Simulation summary

calcium difluoride (space group No. 225), vacancy on the fluorine sublattice, charge state -1; r²SCAN (remark: such values missed their lab check, which had only other elements); initial-state Ca 2p binding-energy shift from the perfect crystal (mean over 4 atoms 2.3 Å from the defect's centre): -0.88 eV; initial-state F 1s binding-energy shift from the perfect crystal (mean over 6 atoms 2.8 Å from the defect's centre): -0.64 eV; initial-state F 1s binding-energy shift from the perfect crystal (mean over 6 atoms 3.9 Å from the defect's centre): -0.51 eV